Computed values

Q: What does r2SCAN give for a (111)-oriented NiBi$_{2}$O$_{6}$ surface (P4$_{2}$/mnm, tetragonal)?
A: The surface energy is 0.96 J/m2.

Task: estimate the r2SCAN result for a (010)-oriented Cs$_{2}$SiP$_{2}$ surface (Ibam, orthorhombic).
Answer: surface energy 0.13 J/m2

Q: What does r2SCAN give for a (310)-oriented TiLu$_{4}$N$_{5}$ surface (I4/m, tetragonal)?
A: The surface energy is 1.30 J/m2.

Task: estimate the r2SCAN result for a (001)-oriented NiCrSm$_{2}$Si$_{4}$ surface (Pmmn, orthorhombic).
Answer: surface energy 1.71 J/m2

Task: estimate the r2SCAN result for a (111)-oriented Al$_{2}$IrOs$_{3}$Ta$_{2}$ surface (Pn-3m, cubic).
Answer: surface energy 2.84 J/m2

Task: estimate the r2SCAN result for a (10-12)-oriented Ti$_{4}$GeN$_{3}$ surface (P6$_{3}$/mmc, hexagonal).
Answer: surface energy 1.91 J/m2

Q: What does r2SCAN give for a (101)-oriented MoAg$_{2}$K$_{8}$S$_{8}$ surface (Cc, monoclinic)?
A: The surface energy is 0.20 J/m2.

Q: What does r2SCAN give for the (0001) surface of Ba4TiIr2O12 (R-3m)?
A: The surface energy is 0.30 J/m2.

Q: What does r2SCAN give for a (311)-oriented InCuCs$_{2}$Cl$_{6}$ surface (Fm-3m, cubic)?
A: The surface energy is 0.18 J/m2.

Q: What does r2SCAN give for a (110)-oriented VNaS$_{2}$ surface (I-42d, tetragonal)?
A: The surface energy is 0.53 J/m2.

Task: estimate the r2SCAN result for the (001) surface of tetragonal Fe2B (I4/mcm).
Answer: surface energy 2.80 J/m2

Task: estimate the r2SCAN result for a (10-11)-oriented AlMn$_{3}$ surface (P6$_{3}$/mmc, hexagonal).
Answer: surface energy 1.86 J/m2

Task: estimate the r2SCAN+rVV10 result for a (100)-oriented Fe$_{7}$Ge surface (Fm-3m, cubic).
Answer: surface energy 2.48 J/m2

Task: estimate the r2SCAN result for the (011) surface of MgV2O5 (Cmcm).
Answer: surface energy 0.78 J/m2

Q: What does r2SCAN+rVV10 give for a (041)-oriented VTe$_{3}$ surface (Cmcm, orthorhombic)?
A: The surface energy is 0.29 J/m2.

Q: What does r2SCAN+U give for the (100) facet of FePO$_{4}$ (ferric phosphate) (I4$_{1}$/amd, tetragonal)?
A: The surface energy is 0.60 J/m2.

Task: estimate the r2SCAN result for a (201)-oriented Fe$_{3}$MnV$_{4}$ surface (P4/mmm, tetragonal).
Answer: surface energy 2.62 J/m2

Task: estimate the r2SCAN result for a (0001)-oriented Na$_{2}$KSb surface (P-3m1, trigonal).
Answer: surface energy 0.15 J/m2

Q: What does r2SCAN+U give for a (01-12)-oriented CrFe$_{2}$LuO$_{6}$ surface (R3, rhombohedral)?
A: The surface energy is 1.37 J/m2.

Q: What does r2SCAN+rVV10 give for the (103) face of Ti₂MnNiGe₂ (Pmn2₁)?
A: The surface energy is 2.10 J/m2.

Q: What does r2SCAN give for the (10-12) surface of CoIr (P63/mmc)?
A: The surface energy is 2.51 J/m2.

Task: estimate the r2SCAN result for a (0001)-oriented Fe$_{3}$Mn$_{2}$Ge surface (P6$_{3}$/mmc, hexagonal).
Answer: surface energy 1.98 J/m2

Task: estimate the r2SCAN result for a (13-1)-oriented Li$_{3}$WO$_{5}$H surface (Cc, monoclinic).
Answer: surface energy 0.67 J/m2

Q: What does r2SCAN+rVV10 give for the (10-1) surface of Na4MgWO6 (C2/m)?
A: The surface energy is 0.93 J/m2.